First-principles data

Hg2Se4TeZn3 (R3m); DFT-r2SCAN; formation energy -0.5 eV/atom
V3Rh2Pt (P4/mmm); optB88-vdW (remark: doubtful: it includes the strain energy of another functional's geometry); formation energy -0.4 eV/atom
CdS2Zn (Pmn21); r²SCAN+D3(BJ)+SOC (remark: doubtful: it includes the strain energy of another functional's geometry); formation energy -0.9 eV/atom
Ag3GeSi2Y3 (P-62m); MS-B86bl (remark: doubtful: it includes the strain energy of another functional's geometry); formation energy -0.7 eV/atom